DFT results

Crystal & Symmetry & System & Method & Remark & Result & measured \\
\hline
In₂Te & No. 63 & - & BEEF-vdW & - & density of electronic states g(E) within roughly 0.2 eV on either side of the Fermi level 0.384 states/eV per atom & - \\
Al₃CoTi₂ & No. 166 & at 2 GPa & r²SCAN & - & average volume per atom 14 A^3/atom & - \\
Ti3S2Se4 & P-3m1 & - & rVV10 & - & density of electronic states g(E) within roughly 0.2 eV on either side of the Fermi level 0.317 states/eV per atom & - \\
Ga₂In₂SSe₃ & No. 6 & -2% biaxial strain in the (001) plane & rVV10 & without LO-TO splitting & highest Γ-point phonon frequency 289 1/cm & - \\
CoNi2InSb & P3m1 & - & MS-PBEl & - & formation enthalpy 0.0 eV per atom & - \\
MgCd4Se5 & I-4 & - & GGA-PBEsol & - & softest optical mode frequency at q = 0 (negative if unstable) 46.75 1/cm & - \\
Ca₂BaBr₆ & No. 162 & +1.2% uniaxial strain along [0001] & PET-OMat-S (machine-learned potential) & without LO-TO splitting & highest Γ-point phonon frequency 198 1/cm & - \\
Zr2CS & R3m & - & WC & doubtful: the average over energy may be far from the value at the Fermi level itself, and can even change the other way & density of electronic states g(E) within roughly 0.2 eV on either side of the Fermi level 0.119 states/eV per atom & - \\
RbNaMg2As2 & P4mm & - & WC & - & CBM effective mass 0.12 m0 & - \\
Ca2CdSi & Fm-3m & - & GGA-PBEsol & - & elastic stiffness constant C44 38.21 GPa; direction-averaged Drude plasma frequency 2.980 eV; direction-averaged ρλ 30.05 10⁻¹⁶ Ω m²; ν_VRH 0.230; v_L (polycrystal) 4.676 km/s; isotropic aggregate V_S 2.768 km/s & - \\
NbWTa & No. 38 & - & SevenNet-0 (machine-learned potential) & - & Hill shear modulus 38.25 GPa; Young's modulus (Voigt–Reuss–Hill average) 108.9 GPa; ν_VRH 0.424; v_L (polycrystal) 4.460 km/s; isotropic aggregate V_S 1.624 km/s; elastic-constant Debye temperature T_D 211.6 K & NbWTa (bcc, Im-3m): Young's modulus = 316.7 GPa (film, nanoindentation) \\
laitakarite (Bi₄Se₂S) & - & - & r2SCAN+rVV10 & - & theoretical band-gap energy 0.0 eV & - \\
Nb2RuN & P-6m2 & - & r2SCAN+rVV10 & - & density of electronic states g(E) within roughly 0.2 eV on either side of the Fermi level 0.946 states/eV per atom; average electron speed at the Fermi level 2.863 10⁵ m/s; direction-averaged Drude plasma frequency 4.632 eV; intraband plasma energy for polarisation parallel to the basal plane 5.236 eV; Drude plasma energy ħω_p along the c axis 3.088 eV; direction-averaged ρλ 7.812 10⁻¹⁶ Ω m² & - \\
Zr₂YN₃ & No. 139 & - & r²SCAN & - & electron-phonon resistivity at 300 K 23 uOhm cm & - \\
PtRuMoNb & No. 47 & - & PET-MAD-S 1.6 (machine-learned potential) & - & softest optical mode frequency at q = 0 (negative if unstable) 92.53 1/cm & - \\
MoK₂OF₅ & No. 107 & - & HSE & - & theoretical band-gap energy 3.3 eV & - \\
MoWTa₂P₄ & No. 156 & - & GGA-PBEsol & - & electron-phonon resistivity at 300 K 30 uOhm cm & - \\
WCdBa₂O₆ & No. 87 & - & GGA-PBEsol & - & Hill shear modulus 41.48 GPa; Young's modulus (Voigt–Reuss–Hill average) 112.6 GPa; elastic stiffness constant C11 198.2 GPa; elastic stiffness constant C12 87.82 GPa; elastic stiffness constant C13 100.2 GPa & - \\
ZrHfGe₂O₈ & No. 119 & - & DD-r2SCANH & - & theoretical minimum vertical band gap 7.439 eV & - \\
Cd₃ZnSe₂Te₂ & No. 35 & - & HSE & - & theoretical band-gap energy 1.4 eV & - \\
In2Ga2N3As & Pmm2 & - & r²SCAN & - & a-axis lattice constant 3.480 Å; lattice constant b 3.609 Å; cell length c 10.12 Å; mass density 6.354 g cm⁻³; mean NN distance 2.099 Å; minimum first-shell distance around N 2.004 Å & - \\
Cs2TiSe3 & Cmcm & -2% biaxial strain in the (010) plane & GGA-PBEsol & without LO-TO splitting & highest Γ-point phonon frequency 350 1/cm & - \\
tantalum diboride (TaB₂) & No. 141 & - & r²SCAN & - & density of electronic states g(E) within roughly 0.2 eV on either side of the Fermi level 0.290 states/eV per atom; direction-averaged Drude plasma frequency 8.904 eV; intraband plasma energy for polarisation parallel to the basal plane 9.095 eV; Drude plasma energy ħω_p along the c axis 8.508 eV; direction-averaged ρλ 6.094 10⁻¹⁶ Ω m²; resistivity–mean free path product in the basal plane 5.836 10⁻¹⁶ Ω m² & - \\
In₂Ti₃Mg₃ & No. 38 & - & PET-OMat-S (machine-learned potential) & - & average volume per atom 20 A^3/atom & - \\
ZnPtHfMg & No. 216 & at 5 GPa & GGA-PBEsol & - & softest optical mode frequency at q = 0 (negative if unstable) 107.8 1/cm & - \\
AlRh₂Ta & No. 123 & - & PET-OMAD-S (machine-learned potential) & - & elastic stiffness constant C44 113.5 GPa; ν_VRH 0.294; v_L (polycrystal) 5.402 km/s; isotropic aggregate V_S 2.920 km/s; elastic-constant Debye temperature T_D 400.0 K & - \\
MoB3 & R-3m & +2.4% biaxial strain in the (0001) plane & HSE & - & density of electronic states g(E) within roughly 0.2 eV on either side of the Fermi level 0.095 states/eV per atom; elastic strain energy 19.55 meV atom⁻¹; mean in-plane stress (negative in compression) 14.10 GPa & - \\
L12 CdPt₃ & - & on the lattice of Pt3Ag & GGA-PBEsol & doubtful & average electron speed at the Fermi level 4.104 10⁵ m/s & - \\
Sc₂Ga₂BN₅ & No. 44 & on the lattice of Ga2Al2BN5 & r²SCAN & without LO-TO splitting & highest Γ-point phonon frequency 975 1/cm & - \\
K2PtSe2 & Cmc21 & - & HSE & - & theoretical minimum vertical band gap 2.547 eV & - \\
NbSi₄C₅ & No. 44 & - & GGA-PBEsol & - & average volume per atom 11 A^3/atom & - \\
La2Fe2Al2C & C2/m & +1.6% biaxial strain in the (001) plane, other dimensions held & LDA & - & theoretical band-gap energy 0.0 eV & - \\